| formula | case | theory | Cu 2p3/2 XPS peak position on a Fermi-referenced binding-energy scale calibrated with one measured line [eV] | Cu 2p3/2 binding energy shift relative to the substrate peak [eV] |
|---|---|---|---|---|
| bare Cu(111) | surface Cu atom (bonded to 9 Cu; level with the surface's top heavy atom; one of 16 alike) | RPBE ΔSCF on r²SCAN+rVV10 geometries | 932.50 | -0.31 |